Relaxed structures from a DFT study of these cases:
- dimethylbis(methylcyclopentadienyl)hafnium adsorbed on a disordered RuO2 layer on Ru(0001), with 3.8 OH per nm² (a model of ruthenium's native oxide)
- the reaction Hf(MeCp)2Me2 → Hf(MeCp)2Me* + Me* (Hf(MeCp)2Me2 = dimethylbis(methylcyclopentadienyl)hafnium) on a disordered RuO2 layer on Ru(0001), with 3.8 OH per nm² (a model of ruthenium's native oxide)

They can include metastable forms and reference structures, such as a clean host or a free molecule. Learned potentials proposed many of the starting structures, and made any amorphous part.

A slab (C14H26HfO35Ru91, net moment 1.8 μB), relaxed in r2SCAN+rVV10 with the first 25 atoms held:
167
Lattice="13.485 0 0 -6.7425 11.6784 0 0 0 32.5" pbc="T T F"
Ru 1.348 0.779 6
Ru 4.045 0.779 6
Ru 6.742 0.779 6
Ru 9.44 0.779 6
Ru 12.136 0.779 6
Ru 0 3.114 6
Ru 2.697 3.114 6
Ru 5.394 3.114 6
Ru 8.091 3.114 6
Ru 10.788 3.114 6
Ru -1.348 5.45 6
Ru 1.348 5.45 6
Ru 4.045 5.45 6
Ru 6.742 5.45 6
Ru 9.44 5.45 6
Ru -2.697 7.786 6
Ru 0 7.786 6
Ru 2.697 7.786 6
Ru 5.394 7.786 6
Ru 8.091 7.786 6
Ru -4.045 10.121 6
Ru -1.348 10.121 6
Ru 1.348 10.121 6
Ru 4.045 10.121 6
Ru 6.742 10.121 6
Ru 5.389 1.561 8.029
Ru -1.359 3.891 8.048
Ru 1.338 3.901 8.025
Ru 4.035 3.898 8.04
Ru 6.744 3.878 8.048
Ru 9.43 3.878 8.01
Ru -2.674 6.237 8.018
Ru -0.012 6.247 8.029
Ru 8.066 6.251 8.049
Ru 1.358 8.567 8.035
Ru 6.745 8.555 8.028
Ru -5.368 10.914 8.038
Ru -2.7 10.886 8.038
Ru 0.006 1.537 8.067
Ru 8.093 1.544 8.068
Ru 10.776 1.546 8.065
Ru 2.665 1.565 8.063
Ru 2.732 6.235 8.051
Ru 5.409 6.213 8.078
Ru -4.04 8.545 8.065
Ru -1.352 8.567 8.061
Ru 4.083 8.585 8.075
Ru 0 10.896 8.067
Ru 2.717 10.888 8.105
Ru 5.394 10.914 8.068
Ru 10.739 3.095 10.048
Ru 9.442 5.448 9.987
Ru 1.349 5.527 10.027
Ru 6.693 0.76 10.119
Ru 4.033 0.858 10.076
Ru 8.1 3.043 10.117
Ru 5.408 3.078 10.105
Ru -0.038 3.184 10.067
Ru 2.586 3.163 10.13
Ru -1.294 5.436 10.14
Ru 6.773 5.351 10.131
Ru -2.674 7.723 10.128
Ru -0.001 7.803 10.115
Ru 2.786 7.785 10.105
Ru 1.261 10.031 10.146
Ru -3.941 10.058 10.133
Ru -1.293 10.147 10.148
Ru 6.826 10.243 10.058
Ru 1.305 0.834 10.218
Ru 12.16 0.82 10.169
Ru 9.426 0.863 10.203
Ru 4.101 5.449 10.161
Ru 5.434 7.679 10.19
Ru 8.174 7.787 10.172
Ru 4.255 10.05 10.276
O 2.618 10.782 11.375
O -0.62 4.279 11.772
O 3.958 1.313 11.941
O 9.539 5.16 11.859
O -2.87 9.901 11.915
O 8.837 2.352 11.97
O 1.208 6.084 11.995
O 6.592 0.633 12.059
O 2.22 3.473 12.111
O 5.742 7.336 12.113
O 3.017 7.952 12.078
O 1.23 1.051 12.239
O 11.854 1.186 12.169
O 6.85 4.697 12.245
O 8.407 7.696 12.192
Ru 6.788 8.936 12.234
O 5.029 9.963 12.223
Ru 4.092 3.273 12.295
O 4.175 5.286 12.381
Ru 6.452 11.396 12.355
Ru -3.963 11.549 12.378
Ru 6.841 2.564 12.485
Ru -2.142 5.549 12.649
Ru -0.246 7.538 12.647
Ru 1.721 9.381 12.658
Ru -3.126 8.107 12.821
Ru -0.813 10.48 12.777
O -5.488 10.312 12.891
Ru 0.834 4.562 13.155
Ru 2.68 6.445 13.245
Ru 8.294 5.575 13.252
O 10.907 3.83 13.433
Ru 5.807 5.895 13.483
O 5.203 2.653 13.631
O -1.423 8.702 13.582
Ru 11.945 2.153 13.789
O -0.556 5.886 13.756
O -3.399 6.438 13.828
O 1.321 7.833 13.81
O 0.776 10.582 13.751
O -2.336 11.414 13.834
H 4.693 0.668 13.894
Ru 9.108 3.172 13.851
O 0.032 3.031 14.036
H 7.877 0.993 14.175
O 7.598 1.922 14.302
O 12.761 0.322 14.365
O 4.333 6.937 14.434
O 2.258 4.907 14.616
H 5.342 3.74 14.719
H 5.284 11.471 14.704
O 10.438 1.951 14.783
O 7.337 6.358 14.753
H 8.618 8.151 14.807
O 5.617 4.63 15.074
C -4.098 8.824 15.168
H -5.166 10.761 15.209
H 4.21 6.511 15.294
H 1.81 5.267 15.393
C -4.323 10.153 15.506
O 9.123 4.184 15.706
H -2.338 4.556 15.828
H -2.506 7.416 15.908
C -2.932 8.409 15.932
H 3.53 1.02 16.173
H 5.932 1.947 16.208
Hf 7.25 4.798 16.326
C -3.285 10.589 16.416
H 3.711 3.632 16.536
C 10.317 4.272 16.479
C -2.444 9.504 16.655
C 3.538 0.276 16.976
C 6.284 2.577 17.011
H 10.539 3.316 16.959
H 8.264 7.246 17.038
H 8.418 1.99 17.156
H 10.187 5.048 17.24
H 6.55 7.302 17.333
H -1.55 9.519 17.261
C 7.599 2.593 17.52
C 7.443 6.684 17.499
H 4.429 0.422 17.585
H 2.657 0.488 17.592
C 4.05 3.804 17.559
C 5.513 3.543 17.716
H 3.803 4.834 17.829
H 3.474 3.148 18.217
C 7.673 3.603 18.501
C 6.382 4.181 18.623
H 7.617 6.636 18.575
H 8.549 3.89 19.063
H 6.106 4.978 19.296

A slab (C14H26HfO35Ru91, net moment 4.3 μB), relaxed in r2SCAN+rVV10 with the first 25 atoms held:
167
Lattice="13.485 0 0 -6.7425 11.6784 0 0 0 32.5" pbc="T T F"
Ru 1.348 0.779 6
Ru 4.045 0.779 6
Ru 6.742 0.779 6
Ru 9.44 0.779 6
Ru 12.136 0.779 6
Ru 0 3.114 6
Ru 2.697 3.114 6
Ru 5.394 3.114 6
Ru 8.091 3.114 6
Ru 10.788 3.114 6
Ru -1.348 5.45 6
Ru 1.348 5.45 6
Ru 4.045 5.45 6
Ru 6.742 5.45 6
Ru 9.44 5.45 6
Ru -2.697 7.786 6
Ru 0 7.786 6
Ru 2.697 7.786 6
Ru 5.394 7.786 6
Ru 8.091 7.786 6
Ru -4.045 10.121 6
Ru -1.348 10.121 6
Ru 1.348 10.121 6
Ru 4.045 10.121 6
Ru 6.742 10.121 6
Ru 5.388 1.56 8.027
Ru 1.343 3.899 8.033
Ru 6.745 3.873 8.041
Ru 9.423 3.876 8.021
Ru -2.676 6.225 8.019
Ru -0.018 6.241 8.036
Ru 8.084 6.245 8.031
Ru -4.042 8.549 8.043
Ru -1.347 8.567 8.046
Ru 1.353 8.566 8.036
Ru 6.746 8.557 8.022
Ru -5.374 10.917 8.04
Ru -2.705 10.889 8.04
Ru 0.008 1.537 8.073
Ru 8.096 1.548 8.069
Ru 10.782 1.537 8.073
Ru 2.671 1.565 8.073
Ru -1.357 3.893 8.058
Ru 4.046 3.895 8.055
Ru 2.726 6.233 8.052
Ru 5.395 6.221 8.062
Ru 4.077 8.593 8.073
Ru -0.004 10.896 8.064
Ru 2.712 10.881 8.093
Ru 5.389 10.919 8.073
Ru 9.444 5.422 10.012
Ru 1.341 5.526 10.031
Ru 6.675 0.751 10.114
Ru 4.042 0.873 10.115
Ru 8.104 3.034 10.147
Ru 5.418 3.074 10.118
Ru 10.74 3.091 10.055
Ru -0.027 3.188 10.08
Ru 2.607 3.166 10.141
Ru 6.767 5.399 10.076
Ru -2.693 7.731 10.083
Ru -0.018 7.795 10.114
Ru 2.773 7.79 10.1
Ru 8.164 7.776 10.129
Ru 1.249 10.029 10.143
Ru -3.994 10.063 10.108
Ru 6.818 10.253 10.058
Ru 1.317 0.828 10.229
Ru 9.432 0.845 10.207
Ru 12.17 0.815 10.189
Ru -1.308 5.438 10.176
Ru 4.096 5.461 10.163
Ru 5.423 7.7 10.163
Ru -1.304 10.118 10.151
Ru 4.248 10.065 10.286
O 2.599 10.755 11.395
O -0.599 4.232 11.79
O -2.735 9.846 11.835
O 8.937 2.134 11.852
O 9.528 5.031 11.908
O 6.517 0.557 12.034
O 4.029 1.334 11.994
O 1.177 6.071 11.996
O 2.287 3.451 12.102
O 6.754 5.087 12.052
O 5.62 7.47 12.106
O 2.97 7.943 12.079
O 11.933 1.151 12.229
O 8.438 7.643 12.162
Ru 6.824 8.962 12.241
O 5.091 10.007 12.232
O 1.332 1.028 12.258
Ru 4.165 3.272 12.323
O 4.125 5.304 12.386
Ru 6.544 11.401 12.378
Ru -3.881 11.517 12.354
Ru -3.01 7.986 12.632
Ru 7.063 2.326 12.71
Ru -2.154 5.445 12.72
Ru -0.296 7.46 12.678
Ru 1.672 9.344 12.654
Ru -0.832 10.399 12.761
O -5.377 10.278 12.893
Ru 8.201 5.806 13.123
Ru 0.866 4.523 13.158
Ru 2.639 6.44 13.257
Ru 5.745 6.056 13.424
O 11.021 3.711 13.528
O -1.454 8.663 13.605
O 5.34 2.598 13.779
O 8.038 3.903 13.774
O -0.541 5.801 13.802
O -3.44 6.457 13.798
O 1.271 7.82 13.832
O 0.743 10.526 13.79
Ru 12.085 2.074 13.913
Ru 9.456 2.585 13.868
O -2.417 11.276 13.87
O 0.172 2.974 14.025
H 4.612 0.509 14.055
H 7.872 0.43 14.154
O 7.844 1.406 14.333
O 12.913 0.237 14.409
H 5.482 3.408 14.381
O 7.215 6.827 14.415
O 4.24 6.955 14.493
O 2.247 4.925 14.647
H 5.462 11.371 14.775
O 5.641 4.724 15.043
O 10.659 1.844 15.114
H 4.134 6.374 15.261
H 1.736 5.292 15.382
H 7.593 4.796 15.737
H 8.878 7.814 15.691
H 10.166 5.608 15.788
C 6.538 4.538 16.04
H 6.542 3.493 16.364
H 10.03 3.941 16.381
H 6.361 7.75 16.547
C 10.051 4.993 16.686
C 8.57 7.769 16.724
H -2.163 7.509 16.835
H 6.239 5.161 16.959
C 7.234 7.726 17.183
H -2.523 5.121 17.279
H 7.842 2.339 17.793
Hf 8.192 5.519 17.781
C -4.044 7.716 17.837
C -2.563 7.871 17.782
H -2.305 8.93 17.859
H 5.168 3.142 18.084
C 7.956 3.123 18.53
H -2.066 7.345 18.599
C 7.261 7.617 18.593
H 10.162 3.256 18.726
C 9.187 3.601 19.028
C 8.626 7.599 18.996
C 5.435 3.554 19.057
C 6.9 3.825 19.178
H 4.843 4.455 19.224
H 6.404 7.575 19.248
H 5.134 2.821 19.809
C 8.912 4.634 19.95
C 7.498 4.768 20.042
H 8.985 7.56 20.014
H 9.643 5.2 20.505
H 6.966 5.461 20.677

A slab (C14H26HfO35Ru91, net moment 1.6 μB), relaxed in r2SCAN+rVV10 with the first 25 atoms held:
167
Lattice="13.485 0 0 -6.7425 11.6784 0 0 0 32.5" pbc="T T F"
Ru 1.348 0.779 6
Ru 4.045 0.779 6
Ru 6.742 0.779 6
Ru 9.44 0.779 6
Ru 12.136 0.779 6
Ru 0 3.114 6
Ru 2.697 3.114 6
Ru 5.394 3.114 6
Ru 8.091 3.114 6
Ru 10.788 3.114 6
Ru -1.348 5.45 6
Ru 1.348 5.45 6
Ru 4.045 5.45 6
Ru 6.742 5.45 6
Ru 9.44 5.45 6
Ru -2.697 7.786 6
Ru 0 7.786 6
Ru 2.697 7.786 6
Ru 5.394 7.786 6
Ru 8.091 7.786 6
Ru -4.045 10.121 6
Ru -1.348 10.121 6
Ru 1.348 10.121 6
Ru 4.045 10.121 6
Ru 6.742 10.121 6
Ru 5.385 1.563 8.031
Ru 1.339 3.9 8.023
Ru 4.035 3.902 8.04
Ru 9.431 3.882 8.017
Ru -2.681 6.23 8.03
Ru -0.017 6.247 8.031
Ru 1.355 8.564 8.029
Ru 6.748 8.558 8.02
Ru -5.364 10.912 8.039
Ru -2.701 10.893 8.036
Ru 0.004 1.536 8.062
Ru 10.781 1.544 8.068
Ru 2.667 1.567 8.067
Ru 8.097 1.55 8.066
Ru -1.36 3.894 8.052
Ru 6.745 3.883 8.062
Ru 2.731 6.238 8.051
Ru 5.411 6.21 8.075
Ru 8.074 6.242 8.061
Ru -4.04 8.546 8.058
Ru -1.358 8.563 8.055
Ru 4.076 8.59 8.067
Ru 0.002 10.9 8.052
Ru 2.718 10.889 8.099
Ru 5.396 10.913 8.071
Ru 9.433 5.423 10.04
Ru 1.342 5.528 10.022
Ru 6.678 0.752 10.109
Ru 4.029 0.862 10.089
Ru 5.379 3.091 10.109
Ru 8.097 3.062 10.115
Ru 10.743 3.093 10.053
Ru -0.031 3.185 10.065
Ru 2.601 3.169 10.134
Ru 6.768 5.355 10.148
Ru -2.675 7.714 10.115
Ru 5.425 7.693 10.149
Ru -0.016 7.809 10.111
Ru 2.782 7.794 10.102
Ru -3.93 10.045 10.137
Ru 1.258 10.032 10.131
Ru -1.288 10.146 10.116
Ru 6.826 10.248 10.066
Ru 1.305 0.837 10.201
Ru 12.162 0.815 10.18
Ru 9.432 0.851 10.199
Ru -1.3 5.436 10.157
Ru 4.098 5.453 10.157
Ru 8.172 7.785 10.155
Ru 4.251 10.053 10.279
O 2.601 10.766 11.382
O -0.599 4.246 11.757
O 8.847 2.15 11.945
O 6.538 0.536 12.018
O 3.952 1.322 11.961
O 9.459 5.11 11.956
O 1.174 6.082 11.983
O -2.949 9.856 11.96
O 2.227 3.469 12.106
O 5.669 7.381 12.055
O 2.977 7.957 12.079
O 1.228 1.038 12.221
O 11.84 1.127 12.197
O 8.401 7.662 12.159
Ru 6.776 8.932 12.246
O 5.028 9.958 12.232
Ru 4.097 3.277 12.345
O 6.847 4.785 12.28
O 4.131 5.29 12.403
Ru 6.453 11.366 12.369
Ru -3.966 11.552 12.366
Ru 6.828 2.434 12.454
Ru -0.295 7.494 12.628
Ru 1.665 9.367 12.647
Ru -2.177 5.489 12.678
Ru -0.884 10.391 12.759
Ru -3.126 8.085 12.905
O -5.483 10.307 12.909
Ru 0.835 4.545 13.144
Ru 2.634 6.45 13.249
O 10.951 3.69 13.32
Ru 8.213 5.83 13.259
Ru 5.746 5.971 13.49
O 5.302 2.708 13.568
O -1.417 8.654 13.665
O 0.714 10.56 13.741
Ru 12.021 2.111 13.813
Ru 9.27 2.757 13.766
O -0.572 5.836 13.752
O 1.265 7.826 13.803
O -3.385 6.43 13.896
O -2.411 11.369 13.859
H 4.65 0.604 13.967
O 0.087 3.023 14.036
H 7.715 0.719 14.082
O 7.615 1.685 14.226
O 8.37 4.252 14.343
O 7.101 7.011 14.34
O 12.847 0.302 14.395
O 4.244 6.969 14.446
O 2.227 4.925 14.615
H -3.993 9.954 14.665
H 8.581 8.347 14.837
C -3.947 8.878 14.75
H 5.397 11.445 14.781
O 10.508 1.92 14.895
H 6.239 4.08 14.978
O 5.625 4.828 15.025
H 4.17 6.502 15.293
H 1.766 5.269 15.391
H -3.133 8.504 15.395
H 2.809 0.202 15.69
H 6.733 10.131 15.763
H -1.433 10.157 15.85
H 6.256 8.467 16.15
H -3.318 6.299 16.257
H 7.505 6.214 16.453
C 6.708 9.374 16.557
C -3.946 11.471 16.689
H -0.975 11.635 16.663
C -1.455 10.664 16.815
C 9.587 6.668 17.092
Hf -4.629 9.077 17.071
C 8.181 6.62 17.193
H 0.722 0.214 17.345
C -2.842 10.848 17.343
H 6.064 9.762 17.351
H -0.845 10.097 17.519
C -5.046 11.487 17.569
C -3.397 7.324 18.242
H 5.669 7.331 18.175
C 7.793 7.213 18.421
H -2.357 7.512 18.466
C -3.291 10.476 18.63
C -4.655 10.847 18.768
C 6.409 7.264 18.972
C 8.976 7.654 19.065
H -2.688 9.979 19.375
H 6.201 6.354 19.542
H 6.271 8.114 19.642
H -5.273 10.694 19.64
H -4.464 8.133 20.032

A slab (C14H26HfO35Ru91, net moment 3.5 μB), relaxed in r2SCAN+rVV10 with the first 25 atoms held:
167
Lattice="13.485 0 0 -6.7425 11.6784 0 0 0 32.5" pbc="T T F"
Ru 1.348 0.779 6
Ru 4.045 0.779 6
Ru 6.742 0.779 6
Ru 9.44 0.779 6
Ru 12.136 0.779 6
Ru 0 3.114 6
Ru 2.697 3.114 6
Ru 5.394 3.114 6
Ru 8.091 3.114 6
Ru 10.788 3.114 6
Ru -1.348 5.45 6
Ru 1.348 5.45 6
Ru 4.045 5.45 6
Ru 6.742 5.45 6
Ru 9.44 5.45 6
Ru -2.697 7.786 6
Ru 0 7.786 6
Ru 2.697 7.786 6
Ru 5.394 7.786 6
Ru 8.091 7.786 6
Ru -4.045 10.121 6
Ru -1.348 10.121 6
Ru 1.348 10.121 6
Ru 4.045 10.121 6
Ru 6.742 10.121 6
Ru 5.388 1.558 8.03
Ru 1.346 3.896 8.025
Ru 9.432 3.886 8.007
Ru -2.677 6.236 8.033
Ru -0.016 6.247 8.03
Ru -4.045 8.532 8.021
Ru 1.353 8.572 8.037
Ru 6.745 8.555 8.011
Ru -5.384 10.918 8.017
Ru -2.686 10.893 8.046
Ru 0.002 1.549 8.057
Ru 8.101 1.547 8.062
Ru 10.785 1.549 8.067
Ru 2.682 1.564 8.076
Ru -1.355 3.898 8.054
Ru 4.041 3.899 8.05
Ru 6.746 3.88 8.058
Ru 2.735 6.238 8.05
Ru 5.412 6.205 8.072
Ru 8.076 6.241 8.056
Ru -1.35 8.582 8.086
Ru 4.074 8.588 8.063
Ru -0.025 10.878 8.083
Ru 2.703 10.888 8.104
Ru 5.386 10.921 8.058
Ru 9.453 5.437 10.033
Ru 1.354 5.522 10.021
Ru -4.058 10.112 10.03
Ru 6.707 0.75 10.115
Ru 4.053 0.852 10.133
Ru 5.404 3.073 10.117
Ru 8.092 3.06 10.098
Ru 10.743 3.106 10.053
Ru -0.02 3.202 10.067
Ru 2.62 3.158 10.148
Ru 6.788 5.363 10.147
Ru 5.433 7.688 10.137
Ru -2.698 7.776 10.115
Ru -0.007 7.792 10.133
Ru 2.795 7.785 10.106
Ru 8.185 7.793 10.14
Ru 6.796 10.258 10.05
Ru 1.315 0.818 10.168
Ru 12.168 0.825 10.183
Ru 9.443 0.863 10.187
Ru -1.3 5.439 10.164
Ru 4.113 5.442 10.158
Ru 1.239 10.029 10.168
Ru 4.247 10.04 10.256
Ru -1.356 10.088 10.287
O 2.648 10.787 11.332
O -0.501 4.239 11.772
O 8.979 2.278 11.931
O 9.589 5.189 11.952
O 1.303 6.025 11.997
O 5.711 7.34 12.032
O 6.739 0.605 12.052
O 4.034 1.173 12.064
O 2.29 3.398 12.125
O 8.491 7.743 12.124
O 3.084 7.877 12.078
O 1.218 0.987 12.167
O 11.853 1.137 12.204
Ru 6.789 8.905 12.224
O 5.009 9.915 12.224
O -2.338 10.212 12.161
Ru -3.986 11.421 12.202
O 6.978 4.808 12.292
Ru 4.161 3.185 12.356
O 4.241 5.2 12.411
Ru 6.423 11.341 12.352
Ru 6.948 2.527 12.452
Ru -0.09 7.446 12.63
Ru 1.867 9.312 12.642
Ru -2.07 5.584 12.685
Ru -2.804 8.265 12.782
O -5.482 10.298 12.825
Ru -0.457 10.523 12.911
Ru 0.931 4.507 13.163
Ru 8.336 5.944 13.238
O 11.102 3.779 13.345
Ru 2.766 6.377 13.271
Ru 5.863 5.964 13.487
O 5.403 2.695 13.575
O -1.123 8.721 13.648
Ru 12.11 2.132 13.813
Ru 9.413 2.882 13.762
O -0.441 5.839 13.772
O -3.273 6.618 13.792
O 1.442 7.794 13.833
O 1.187 10.598 13.833
H 5.274 0.824 14.114
H 7.913 0.847 14.088
O 0.187 2.998 14.068
O 7.769 1.811 14.193
O 8.539 4.38 14.347
O 7.169 7.089 14.308
O 12.894 0.3 14.376
O 4.355 6.936 14.452
H -4.793 8.836 14.511
C -3.73 9.048 14.491
H -3.521 10.117 14.539
O -1.325 11.622 14.516
H 2.646 0.898 14.625
O 2.346 4.86 14.628
H 5.455 11.468 14.81
O 10.599 1.991 14.899
H 6.581 4.225 15.031
O 5.793 4.794 14.996
H 4.309 6.521 15.325
H -3.215 8.517 15.284
H 1.901 5.195 15.417
H 3.95 3.018 15.644
C 2.908 1.046 15.666
H -1.304 8.725 15.907
C 3.574 2.168 16.196
H 0.939 10.116 16.156
H 6.327 2.656 16.433
Hf 5.09 0.136 16.578
H -4.629 10.883 16.638
C 2.632 0.148 16.723
H 7.578 1.428 16.669
C -1.075 9.375 16.737
C 0.135 10.099 16.877
C 6.585 1.752 16.991
H -3.756 8.68 17.324
C 3.671 2.005 17.604
C 3.094 0.756 17.924
C -1.899 9.644 17.856
H 6.661 2.029 18.046
H 4.905 3.685 18.103
C 0.071 10.817 18.089
C -3.193 8.984 18.206
H 0.831 11.473 18.48
C 4.167 3.031 18.567
C -1.187 10.558 18.681
H -3 8.082 18.793
H -3.826 9.634 18.811
H 2.994 0.348 18.918
H 3.333 3.653 18.906
H 4.616 2.576 19.451
H -1.539 10.957 19.621

A slab (C14H26HfO35Ru91, net moment 3 μB), relaxed in r2SCAN+rVV10 with the first 25 atoms held:
167
Lattice="13.485 0 0 -6.7425 11.6784 0 0 0 32.5" pbc="T T F"
Ru 1.348 0.779 6
Ru 4.045 0.779 6
Ru 6.742 0.779 6
Ru 9.44 0.779 6
Ru 12.136 0.779 6
Ru 0 3.114 6
Ru 2.697 3.114 6
Ru 5.394 3.114 6
Ru 8.091 3.114 6
Ru 10.788 3.114 6
Ru -1.348 5.45 6
Ru 1.348 5.45 6
Ru 4.045 5.45 6
Ru 6.742 5.45 6
Ru 9.44 5.45 6
Ru -2.697 7.786 6
Ru 0 7.786 6
Ru 2.697 7.786 6
Ru 5.394 7.786 6
Ru 8.091 7.786 6
Ru -4.045 10.121 6
Ru -1.348 10.121 6
Ru 1.348 10.121 6
Ru 4.045 10.121 6
Ru 6.742 10.121 6
Ru 5.392 1.563 8.03
Ru 1.345 3.897 8.024
Ru 4.042 3.9 8.048
Ru 9.434 3.884 8.009
Ru -2.677 6.23 8.025
Ru -0.017 6.249 8.032
Ru -4.04 8.543 8.027
Ru 1.354 8.573 8.035
Ru 6.742 8.558 8.011
Ru -5.371 10.913 8.037
Ru 0.002 1.543 8.055
Ru 8.099 1.547 8.065
Ru 2.677 1.567 8.065
Ru 10.785 1.55 8.066
Ru -1.354 3.897 8.054
Ru 6.749 3.882 8.058
Ru 2.735 6.238 8.051
Ru 5.411 6.205 8.072
Ru 8.076 6.238 8.053
Ru -1.345 8.587 8.084
Ru 4.074 8.585 8.067
Ru -2.694 10.89 8.055
Ru -0.026 10.883 8.076
Ru 2.705 10.891 8.1
Ru 5.386 10.92 8.06
Ru 9.454 5.432 10.03
Ru 1.352 5.521 10.021
Ru 6.699 0.749 10.119
Ru 4.048 0.857 10.095
Ru 5.414 3.079 10.116
Ru 8.097 3.061 10.102
Ru 10.746 3.104 10.053
Ru -0.02 3.196 10.066
Ru 2.616 3.151 10.141
Ru 6.783 5.363 10.145
Ru 5.43 7.683 10.14
Ru -2.685 7.777 10.113
Ru 0.006 7.797 10.126
Ru 2.791 7.782 10.114
Ru 8.178 7.788 10.119
Ru -4.044 10.078 10.078
Ru 6.801 10.26 10.054
Ru 1.312 0.819 10.153
Ru 12.166 0.821 10.187
Ru 9.441 0.863 10.187
Ru -1.293 5.432 10.159
Ru 4.111 5.44 10.158
Ru 1.241 10.034 10.154
Ru 4.241 10.038 10.256
Ru -1.357 10.117 10.276
O 2.643 10.784 11.329
O -0.527 4.227 11.766
O 8.955 2.266 11.94
O 9.566 5.181 11.95
O 4.004 1.203 12.039
O 1.286 6.002 11.998
O 5.697 7.334 12.034
O 6.708 0.603 12.064
O 2.284 3.39 12.118
O 3.084 7.847 12.09
O 8.481 7.75 12.103
O 1.168 1.001 12.18
O 11.819 1.104 12.2
Ru 6.768 8.906 12.209
O 4.993 9.903 12.218
O -2.386 10.266 12.166
Ru 4.159 3.19 12.346
O 6.964 4.811 12.295
Ru -4.02 11.521 12.332
O 4.23 5.2 12.421
Ru 6.412 11.328 12.363
Ru 6.932 2.52 12.455
Ru -0.124 7.429 12.636
Ru -2.872 8.274 12.618
Ru 1.849 9.276 12.601
Ru -2.104 5.577 12.686
O -5.516 10.24 12.88
Ru -0.479 10.511 12.896
Ru 0.905 4.484 13.16
Ru 8.313 5.961 13.226
O 11.08 3.769 13.327
Ru 2.748 6.348 13.276
Ru 5.852 5.967 13.492
O -1.212 8.712 13.545
O 5.39 2.699 13.569
O -3.312 6.724 13.716
Ru 12.074 2.113 13.807
Ru 9.391 2.896 13.763
O -0.468 5.82 13.771
O 1.408 7.765 13.813
O 1.188 10.543 13.79
H 7.902 0.859 14.13
O 0.158 2.97 14.061
O 7.741 1.82 14.227
O 7.155 7.111 14.294
C 2.7 0.121 14.41
O 12.811 0.273 14.389
H 5.505 0.739 14.426
O 8.533 4.407 14.354
O 4.333 6.913 14.463
H 3.272 1.029 14.598
O 2.328 4.816 14.621
H 1.655 0.245 14.688
O -1.124 11.49 14.694
H 5.344 11.448 14.781
O 10.575 2.013 14.909
H -3.589 10.934 14.889
H 6.626 4.265 15.035
O 5.812 4.797 15.001
H 4.295 6.489 15.333
H 1.894 5.143 15.42
H -2.592 8.881 15.45
H 0.061 8.499 15.665
H 4.989 2.534 15.796
C -1.999 9.028 16.338
H 8.407 0.613 16.383
H 7.778 2.841 16.354
H 1.748 10.527 16.359
C -0.608 8.806 16.455
C 5.079 1.995 16.728
Hf -0.927 11.258 16.775
C 1.308 11.383 16.879
H 3.074 1.032 16.968
H -4.505 10.019 17.023
C 4.066 1.217 17.353
C 7.45 2.828 17.392
C 6.213 2.018 17.571
C -2.509 9.454 17.585
H 7.26 3.863 17.691
C -0.246 9.084 17.793
C -3.957 9.657 17.895
H 1.717 11.399 17.895
H 8.269 2.445 18.001
H -4.41 8.706 18.187
H 0.748 9.026 18.205
C -1.409 9.489 18.486
C 4.578 0.761 18.587
C 5.908 1.219 18.703
H -4.116 10.357 18.714
H 4.053 0.16 19.31
H 6.582 1.021 19.524
H -1.458 9.763 19.53
